When Co1 Ge6 Mg7 O21 in P1, #1 (two solute atoms far from each other) is calculated with r2SCAN, the shortest distance between the two Co atoms is 4.965 Å. We ran r2SCAN on Al7 Co1 Pd4 in Amm2, #38 (middle dopant pair) and found that its shortest distance between the two Co atoms is 4.111 Å.